Computed values

SCAN+rVV10 run on Sb2Te2Se3 (No. 12) (remark: doubtful: the cell and its end members may not have kept one structure) finished: energy of mixing from Sb2Te5 and Sb2Se5 in the C2/m structure = 5.739 meV/atom
rev-vdW-DF2 run on Sb2TeSe4 (No. 12) (remark: doubtful: the cell and its end members may not have kept one structure) finished: energy of mixing from Sb2Te5 and Sb2Se5 in the C2/m structure = -42.61 meV/atom